## the reaction SiF4* → SiF3* + F* on Si/Ti-terminated Ti5Si3(0001)
harmonic transition-state theory on optB88-vdW//rev-vdW-DF2 results
remark: the same calculation in rev-vdW-DF2 missed its lab check on barriers; the program warned about an electronic state; the barrier may be too low, as DFT didn't follow the whole path
log10 of the forward rate constant in s⁻¹ at 200 °C: 12.0
log10 of the forward rate constant in s⁻¹ at 300 °C: 12.2
log10 of the forward rate constant in s⁻¹ at 400 °C: 12.3
log10 kb (s⁻¹ per site, unit coverages) at 300 °C: -1.1
reactive sticking coefficient at 300 °C (log10): 0.0

## amorphous InGaZnO4 of low density (4.75 g/cm³), O atom (bonded to 1 Ga and 2 Zn; 3.56 Å from the defect) at an O vacancy (charge +2; the missing O was bonded to 1 In and 3 Zn; nearest metals In at 2.0 Å, Zn at 2.0 Å, Zn at 2.3 Å, Zn at 3.1 Å and Zn at 3.2 Å)
r²SCAN results
remark: such values missed their lab check; a learned potential made the glass
¹⁷O QCC (C_Q): 4.63 MHz
asymmetry ηQ of the quadrupole coupling tensor: 0.37